DFT results

Calculations on a Zn atom (bonded to 4 O; 3.77 Å from the defect) at interstitial H (charge -1; as H on metal; nearest metals Ga at 1.7 Å, Zn at 1.9 Å, Ga at 2.4 Å, Ga at 2.6 Å and Ga at 3.2 Å) in a-InGaZnO4 (cooling rate 3 K/ps) with r²SCAN (remark: not checked against measurements; a learned potential made the glass; usually not the lowest form at this charge; without the cell's charged background, about 0.2 eV higher per unit of positive charge; with the core hole its sign may differ) yield an initial-state Zn 1s binding-energy shift (relative to its element's mean in the defect-free film) of -0.07 eV and an initial-state Zn 1s binding-energy shift (relative to the same atom without the defect) of -0.32 eV.